Simulation summary

DFT (LDA) predicts that cubic Co8N (Fm-3m) (under +1.5% shear between [001] and [110]) has a mean density of states in a window of roughly ±0.2 eV centred on EF of 1.222 states/eV per atom, a spin polarization near EF of -52.58 % and a highest spin magnetic moment among all atomic sites of 1.824 μ_B.
DFT (PBEsol) predicts that tetragonal Al2Pt5La (I4/mmm) has a mean density of states in a window of roughly ±0.2 eV centred on EF of 0.277 states/eV per atom.
rSCAN gives cubic RhTi3 (Pm-3m) a mean density of states in a window of roughly ±0.2 eV centred on EF of 1.557 states/eV per atom and an average electron speed at the Fermi level of 2.588 10⁵ m/s.
DFT (r2SCAN) gives Zn2ScSn (P4/mmm) a mean density of states in a window of roughly ±0.2 eV centred on EF of 0.273 states/eV per atom, an average electron speed at the Fermi level of 8.764 10⁵ m/s, a Drude ħω_p (rms average over x, y and z) of 5.576 eV, a ħω_p,ab of 5.654 eV, a Drude plasma energy ħω_p along the c axis of 5.416 eV and a directionally averaged resistivity–mean free path product of 14.63 10⁻¹⁶ Ω m².
SOGGA predicts that rhombohedral V3AlO6 (R3) (remark: not the ground state) has a mean density of states in a window of roughly ±0.2 eV centred on EF of 0.726 states/eV per atom, a spin polarization near EF of 86.13 % and a highest spin magnetic moment among all atomic sites of 1.865 μ_B.
DFT (r2SCAN) gives B2 GaCo ((111) biaxial strain, ε = +3%) a mean density of states in a window of roughly ±0.2 eV centred on EF of 0.670 states/eV per atom, an average electron speed at the Fermi level of 2.495 10⁵ m/s, a strain energy per atom of 24.93 meV/atom and a mean in-plane normal stress in the tension-positive convention of 10.95 GPa.
hybrid DFT (HSE06) predicts that Ba2MnZn2As2O2 (I4/mmm) (+1% biaxial strain in the (001) plane) has a mean density of states in a window of roughly ±0.2 eV centred on EF of 0.032 states/eV per atom, a spin polarization near EF of 53.76 %, a highest spin magnetic moment among all atomic sites of 4.336 μ_B, a strain energy per atom of 2.052 meV/atom and a mean in-plane normal stress in the tension-positive convention of 1.650 GPa.
DFT (r2SCAN) predicts that trigonal GaB2NSb2 (P3m1) has a mean density of states in a window of roughly ±0.2 eV centred on EF of 0.079 states/eV per atom.
DFT (PBEsol) predicts that tetragonal ordered W0.625Mo0.375 (P4/mmm) has a mean density of states in a window of roughly ±0.2 eV centred on EF of 0.485 states/eV per atom.
r²SCAN+SOC gives BaCdIn3 (I-4m2) (-1% uniaxial strain along [100]) a mean density of states in a window of roughly ±0.2 eV centred on EF of 0.295 states/eV per atom.
BLYP+SOC gives Ti3MoGa2 (P4/mmm) a mean density of states in a window of roughly ±0.2 eV centred on EF of 0.581 states/eV per atom.
GAM predicts that trigonal Zn2Pd2MgBa (P-3m1) ((11-20) biaxial strain, ε = +1%) has a mean density of states in a window of roughly ±0.2 eV centred on EF of 0.473 states/eV per atom, a strain energy per atom of 0.850 meV/atom and a mean in-plane normal stress in the tension-positive convention of 0.704 GPa.